DFT results

Within PBE+D3(BJ), the (0001) surface of β-Si3N4 (P63/m) (7.3 Å film) is found to have a calculated Eg of 1.9 eV. When bulk Si3N4 (amorphous) is measured, the band gap is 5.0 eV (298 K).